Simulation summary

Compound & Space group & Method & Result \\
\hline
Cr4F9O3 & P1, triclinic & r2SCAN+U & single-crystal elastic constant C44 84.9 GPa; single-crystal elastic constant C55 83.3 GPa; single-crystal elastic constant C66 56.7 GPa; single-crystal elastic constant C14 -46.0 GPa; single-crystal elastic constant C15 -1.2 GPa; single-crystal elastic constant C16 0.3 GPa \\
Tl2SmHoS4 & P2/m & r2SCAN+rVV10 shifted to the HSE06 gap & RI (long-wavelength limit) 2.59; high-frequency relative permittivity 6.69; RI at 589 nm 2.77; Δn(λ → ∞) 0.066; birefringence value (Δn) at λ = 589 nm 0.084; photon energy at which the direct absorption coefficient reaches 1 μm⁻¹ 3.14 eV \\